DFT results

When Si on B's site next to a vacancy of N in BN in F-43m (charge -2) is calculated with r2SCAN (remark: such values missed their lab check, which had only other elements), the average change in boron 1s binding energy from its perfect-crystal value for 3 atoms 1.9 Å from the defect center (initial-state approximation) is -3.30 eV and the average change in boron 1s binding energy from its perfect-crystal value for 6 atoms 2.7 Å from the defect center (initial-state approximation) is -1.42 eV.